A (010)-oriented film of Ag2PdF4 (~9 Å thick, indexed on the ordered crystal's axes, outermost F replaced by H) was studied in DFT-PBEsol, where its electron affinity χ equals 4.95 eV.

Within DFT-HSE06, the (11-20) facet of BaAgP in P6_3/mmc, No. 194 (t_film = 4.4 Å) is found to have an electron affinity χ of 2.12 eV.

The (010) facet of GeO2 in Pna2_1, No. 33 (t_film = 10.8 Å) was studied in BEEF-vdW, where its electron affinity χ equals 5.86 eV.

Within DFT-r2SCAN, P substituting for N (site 1 of 3) in a sheet of CuB2C8N8 (1 in 8) (remark: doubtful) is found to have an electron affinity χ of 5.41 eV.

Within DFT-PBEsol, the (010) facet of BeHg4Te5 in Cm, No. 8 (t_film = 4.5 Å) is found to have an electron affinity χ of 3.60 eV.

Within r2SCAN+D3(BJ), a two-dimensional crystal of WMoS2Te2 in P2/m, No. 10 (3L) (remark: doubtful) is found to have an electron affinity χ of 3.40 eV.

Within DFT-r2SCAN, the (010) surface of Sr2ZrSnO6 in P21/c (11.5 Å film) is found to have an electron affinity χ of 2.94 eV.

Within DFT-r2SCAN, the (010) facet of ordered GeSe0.5Te0.5 in Cm, No. 8 (t_film = 10.1 Å) is found to have an electron affinity χ of 4.12 eV.

Within DFT-PBEsol, the (010) surface of ZnTiO3 in P-1 (9.7 Å film) is found to have an electron affinity χ of 3.92 eV.

A (10-10) film of Li3LaAs2 (about 11 Å thick, with Na for the outermost Li) was studied in MS-PBEl, where its electron affinity χ equals 2.55 eV.

A two-dimensional crystal of SrBi2O4 in R-3m, No. 166 (2L) was studied in r2SCAN+D3(BJ), where its electron affinity χ equals 2.01 eV.

A two-dimensional crystal of ZrSnS4 was studied in AM05, where its electron affinity χ equals 6.29 eV.

Within r2SCAN+rVV10, the (010) surface of Sr2FeNbO6 in P21/c (5.6 Å film) (remark: not the ground state) is found to have an electron affinity χ of 2.57 eV.

The (010) facet of RuPSe in P2_1/c, No. 14 (t_film = 5.9 Å) was studied in DFT-r2SCAN, where its electron affinity χ equals 4.72 eV.

Within optB88-vdW, a two-dimensional crystal of ordered HfS0.5Se1.5 in Pmn2_1, No. 31 (1-layer) (remark: doubtful) is found to have an electron affinity χ of 5.20 eV.

The (11-20) facet of ScInSe2 in R-3m, No. 166 (t_film = 9.6 Å) was studied in DFT (LDA), where its electron affinity χ equals 3.92 eV.